r2SCAN predicts that B32 lithium aluminide (+2% biaxial strain in the (111) plane) has a mean atomic volume of 17 A^3/atom.
CHGNet 0.3.0 (machine-learned potential) predicts that PtNiSi2 (Pmc21) (+3.6% uniaxial strain along [010]) has a mean atomic volume of 14 A^3/atom.
r2SCAN gives LuSiGeNbO8 (I-4m2) an electron effective mass m* of 2.55 m_0.
Experimentally, unstrained Se (trigonal) has a band gap of 1.8 eV (300 K, direct). PBEsol gives selenium (Pm-3m) (+1.2% biaxial strain in the (001) plane) a calculated band-gap energy of 0.0 eV.
r2SCAN+rVV10 predicts that WMo3STe7 (Pm) has a cell length a of 6.197 Å, a lattice parameter b of 3.461 Å, a cell length c of 14.12 Å, a D_calc of 7.665 g/cm^3, a mean distance to the closest neighbouring atom of 2.685 Å and a conventional unit-cell parameter β of 91.35 deg.
PBEsol predicts that B2 NiAl (Pm-3m) (-1.5% biaxial strain in the (001) plane) (remark: doubtful) has an E_strained − E_unstrained of 1.905 meV atom⁻¹.
WC predicts that an isolated sheet of MoVS4 has an E_vac − E_F of 5.9 eV.
PBEsol gives Mo2Pt3Pd (Pmm2) (+1% biaxial strain in the (001) plane) a DOS near E_F (about ±0.2 eV) of 0.624 states/eV per atom, an E_strained − E_unstrained of 5.068 meV atom⁻¹ and a direction-averaged in-plane stress σ_ip (positive for tension) of 5.657 GPa.
LDA gives CSi5N8 (I-4) (-1% uniaxial strain along [001]) (remark: doubtful) a direction-averaged hole mass m_h (harmonic mean) of 1.458 m_0.
In experiments on unstrained SrHfO3 (cubic perovskite, Pm-3m), the band gap is 6.1 eV. HSE06@PBE gives tetragonal perovskite strontium hafnate (+4.5% biaxial strain in the (001) plane, other dimensions held) a calculated band-gap energy of 5.6 eV.
PET-OMAD-S (machine-learned potential) predicts that Ta2Nb2VN5 (C2/m) has an E_f of -1.1 eV atom⁻¹.
PBE predicts that YSc3Al2N6 (C2) (+1% biaxial strain in the (001) plane) has a mean atomic volume of 11 A^3/atom.
PBE predicts that B2 HfRu (Pm-3m) has a DOS near E_F (about ±0.2 eV) of 0.231 states/eV per atom, a mean carrier speed at the Fermi energy of 6.955 10⁵ m/s, an unscreened plasma energy averaged over polarisation directions of 4.148 eV and a (ρλ)_avg over directions of 23.01 10⁻¹⁶ Ω m².
PBE predicts that RuRhCo2 (Cm) has a shortest Co nearest-neighbour distance of 2.522 Å and a longest center-to-vertex distance in the Co coordination polyhedron of 2.651 Å.
PBE predicts that GeSi2N4 (Pm) (+1.5% uniaxial strain along [100], other dimensions held) (remark: doubtful) has a direction-averaged hole mass m_h (harmonic mean) of 1.281 m_0 and an E_strained − E_unstrained of 2.586 meV atom⁻¹.
In experiments on SiC (P63mc), the formation enthalpy is -65.2 kJ/mol (6H, 298 K). PBE gives 6H-silicon carbide (P63mc) (started as P63mc) an E_f of -0.3 eV atom⁻¹.